Simulation summary

1. Ba₂WO₅ (Pnma, no. 62), Mn on the W site (MnW), 1-in-4 replacement: r2SCAN meta-GGA lattice constant a 7.387 Å, lattice constant b 5.764 Å, lattice constant c 11.42 Å, mean distance from the doped site to its 6 nearest neighbours 1.910 Å, change in volume per atom -0.966 %
2. RbKMgH₄ (I4mm, no. 107): HSE06 hybrid DFT lattice constant a 4.089 Å, lattice constant c 13.96 Å, density 2.176 g/cm³, mean distance to the nearest neighbour 2.250 Å, shortest distance between two atoms 1.988 Å
3. Ca₂TiIr₃ (P6₃/mmc, no. 194), neutral Ca on the Ir site (CaIr), supercell size: 36 atoms: r2SCAN meta-GGA mean outward shift of the defect site's first shell of neighbours 0.125 Å, largest shift of a host atom 0.286 Å
4. (010) PbCd₂ZnSe₄ surface (Cm, no. 8), slab thickness = 8.5 Å: DFT (PBEsol) surface energy 0.20 J/m²
5. (100) zinc monoxide surface (Pnma, no. 62), slab thickness = 14.2 Å: DFT (PBEsol) electron affinity 5.01 eV; vs expt.: ZnO (P63mc): electron affinity = 4.3 eV
6. (100) W₂Co₃Pt₄ surface (C2/m, no. 12), slab thickness = 12.1 Å: r2SCAN meta-GGA magnetic moment 0.39 μB per atom
7. Gd₃Cu₃Sb₄ (I-43d, no. 220), neutral missing Gd atom (VGd), supercell size: 40 atoms: HSE06 hybrid DFT largest spin moment on one atom 6.877 μB
8. Sb₂Se₂Te (R3m, no. 160), I on the Se site (ISe) (6-fold site), 1-in-14 replacement: PET-OMat-S (machine-learned potential) (remark: doubtful: it includes the strain energy of another functional's geometry) substitution energy 0.38 eV